Simulation summary

AgPd in Pmmn, orthorhombic; HSE; volume per atom 16.2 A^3/atom
ordered Mg$_{0.4}$Cd$_{0.6}$Se$_{0.4}$Te$_{0.6}$ in Imm2, orthorhombic, at 2 gigapascals; r²SCAN; lowest q = 0 optical phonon frequency ν$_{opt}$ (minus sign if imaginary) 28.04 cm^-1; orientationally averaged electronic relative permittivity ε$_{r}$,∞ 5.998; orientationally averaged refractive index in the long-wavelength limit 2.449
ordered In$_{0.75}$Al$_{0.25}$As in R3m, rhombohedral; HISS; calculated band gap E$_{g}$ 1.25 eV
Sr$_{4}$GeTeI$_{2}$ in P2/m, monoclinic, uniaxially strained by +3% along [100], zero transverse strain; HSE; calculated direct band gap 0.748 eV; E(ε) − E(0) 4.644 meV atom⁻¹; σ$_{uniaxial}$ (tensile > 0) 1.242 GPa
Pb$_{3}$Sr$_{2}$BaS$_{6}$ in C2/m, monoclinic; GGA-PBEsol; volume per atom 27.1 A^3/atom
ordered WSi$_{0.75}$Ge$_{1.25}$ in Imm2, orthorhombic, at 15 gigapascals; GGA-PBEsol; volume per atom 13.4 A^3/atom
Ru3Cu2Al5 in P2/m; MACE-MPA-0 (machine-learned potential); formation energy -0.58 eV atom⁻¹
ZnInGaGeN4 in Pm; optB88-vdW; volume per atom 13.0 A^3/atom
MgScCu2Ga2 in P-3m1; HSE; average DOS within approximately ±0.2 eV of the Fermi level 0.374 states/eV per atom
SbInO$_{3}$ in R3c, rhombohedral; r²SCAN (remark: doubtful); volume per atom 15.8 A^3/atom
β-selenium(IV) oxide, (001) biaxial strain, ε = +1.6%; evGW@r2SCAN; calculated band gap E$_{g}$ 6.21 eV
PdCd in P4/mmm; HSE03+SOC; average DOS within approximately ±0.2 eV of the Fermi level 0.247 states/eV per atom; ⟨v$_{F}$⟩ 11.38 10⁵ m/s